Simulation summary

When an O atom (bonded to 2 Ga and 1 Zn at 1.85 to 2.05 Å) in a-GaZnO (Ga:Zn = 1:2) (melt-quench model no. 2, without defects) is calculated with r2SCAN (remark: such values missed their lab check; a learned potential made the glass), the NQCC C_Q for ¹⁷O is 5.56 MHz and the asymmetry parameter η of the electric field gradient tensor is 0.36.